Simulation summary

Task: estimate the HSE06 on r2SCAN+rVV10 geometries result for Pca2₁ HfO2 with 6.25% Ba on cation sites, compensated by vacancies on 3.12% of O sites (epitaxially strained to the (111) plane of the polar phase at +2% biaxial strain, in its own lowest-energy orientation, single Hf30Ba2O62 SQS) (remark: not checked against measurements).
Answer: relative energy (polar Pca2_1 film = 0) 0.0 meV per formula unit

Task: estimate the GGA-PBEsol result for monoclinic (P21/c) ZrO2 with N on 3.12% of the anion sites and compensating vacancies on 1.56% of the O sites (clamped to the polar phase's (001) plane at 0% biaxial strain, in its own lowest orientation, Zr32O61N2 cell) (remark: not checked against measurements).
Answer: relative energy (polar Pca2_1 film = 0) -50.9 meV per formula unit

Task: estimate the GGA-PBEsol result for Pca2₁ HfO2 with 12.5% Y on cation sites, compensated by vacancies on 3.12% of O sites (epitaxially strained to the (111) plane of the polar phase at 0% biaxial strain, in its own lowest-energy orientation, single Hf28Y4O62 SQS) (remark: not checked against measurements).
Answer: relative energy (polar Pca2_1 film = 0) 0.0 meV per formula unit

Q: What does GGA-PBEsol give for m-ZrO2 (P21/c) (film constrained in plane to the (011) net of the polar phase, biaxially strained by -1%, in its own energetically favored orientation) (remark: not checked against measurements)?
A: The relative energy (polar Pca2_1 film = 0) is 5.0 meV per formula unit.

Q: What does HSE06 on r2SCAN+rVV10 geometries give for charge-compensated Y-doped tetragonal ZrO2 (P42/nmc) with Y on 12.5% of cation sites and vacancies on 3.12% of O sites (epitaxially strained to the (111) plane of the polar phase at 0% biaxial strain, in its own lowest-energy orientation, single Zr28Y4O62 SQS) (remark: the same calculation in r2SCAN+rVV10 missed its lab check; a more distorted form of the stress-free polar phase is lower)?
A: The relative energy (polar Pca2_1 film = 0) is -37.4 meV per formula unit.

Q: What does r²SCAN give for charge-compensated Sc-doped tetragonal HfO2 (P42/nmc) with Sc on 12.5% of cation sites and vacancies on 3.12% of O sites (epitaxially strained to the (001) plane of the polar phase at 0% biaxial strain, in its own lowest-energy orientation, single Hf28Sc4O62 SQS) (remark: the same calculation in r2SCAN+rVV10 missed its lab check; the tetragonal cell is distorted, and is tetragonal only on average)?
A: The relative energy (polar Pca2_1 film = 0) is 16.7 meV per formula unit.

Task: estimate the GGA-PBEsol result for gadolinium-doped HfO2, antipolar orthorhombic phase (Pbca), 12.5% of cation sites doped, 3.12% of oxygen sites vacant as compensation (epitaxially strained to the (111) plane of the polar phase at -2% biaxial strain, in its own lowest-energy orientation, single Hf28Gd4O62 SQS) (remark: not checked against measurements).
Answer: relative energy (polar Pca2_1 film = 0) 4.2 meV per formula unit

Q: What does r2SCAN+rVV10 give for tetragonal (P42/nmc) HfO2 with Y on 6.25% of the cation sites and Nb on 6.25% of the cation sites (clamped to the polar phase's (001) plane at 0% biaxial strain, in its own lowest orientation, one quasi-random Hf28Y2Nb2O64 cell) (remark: this method missed its lab check)?
A: The relative energy (polar Pca2_1 film = 0) is 55.6 meV per formula unit.